Simulation summary

When trigonal SnTaZrS<sub>6</sub> [No. 156] is calculated with r2SCAN, the electronic DOS in a window of about ±0.2 eV centered on the Fermi energy is 0.273 states/eV per atom. When A15-type V<sub>3</sub>Ge is calculated with HSE06, the electronic DOS in a window of about ±0.2 eV centered on the Fermi energy is 0.997 states/eV per atom. When MgPt2Ga [I4/mmm] is calculated with SCAN+rVV10, the electronic DOS in a window of about ±0.2 eV centered on the Fermi energy is 0.183 states/eV per atom and the average band velocity magnitude at E<sub>F</sub> is 12.11 10⁵ m/s. We ran OFR2 on VRhCo4 [F-43m] (remark: doubtful) and found that its electronic DOS in a window of about ±0.2 eV centered on the Fermi energy is 1.334 states/eV per atom, its near-E<sub>F</sub> spin polarization is -60.99 % and its highest spin magnetic moment among all atomic sites is 1.661 μ_B. When MoNi2Ga [P4/mmm] is calculated with r2SCAN, the electronic DOS in a window of about ±0.2 eV centered on the Fermi energy is 0.825 states/eV per atom, the direction-averaged Drude plasma frequency is 5.811 eV, the basal-plane Drude plasma energy ħω_p is 6.127 eV, the c-axis Drude plasma frequency is 5.123 eV, the directionally averaged resistivity–mean free path product is 7.191 10⁻¹⁶ Ω m² and the ρλ perpendicular to the c-axis is 6.312 10⁻¹⁶ Ω m². We ran r²SCAN+rVV10 on rhombohedral Sn<sub>5</sub>SiC<sub>2</sub> [No. 160] and found that its electronic DOS in a window of about ±0.2 eV centered on the Fermi energy is 0.192 states/eV per atom. We ran LAK on 2H-niobium(IV) sulfide (shear strain of +4.5% between the [1-100] and [0001] directions) and found that its electronic DOS in a window of about ±0.2 eV centered on the Fermi energy is 0.894 states/eV per atom. When tetragonal PtLaZn [No. 129] is calculated with MS-PBEl, the electronic DOS in a window of about ±0.2 eV centered on the Fermi energy is 0.631 states/eV per atom.